DFT results

According to HSE06 on r2SCAN geometries, an O atom (bonded to 3 Ga; 2.46 Å from the defect) at an O vacancy (charge 0; the missing O was bonded to 2 Ga and 2 Zn; nearest metals Ga at 1.2 Å, Zn at 1.8 Å, Zn at 1.9 Å, Ga at 2.6 Å and Ga at 2.9 Å) in low-density amorphous structure of InGaZnO<sub>4</sub> at 5.53 grams per cubic centimetre (remark: such values missed their lab check; a learned potential made the glass) has an electric quadrupole coupling constant C_Q of the O-17 nucleus of 5.94 MHz.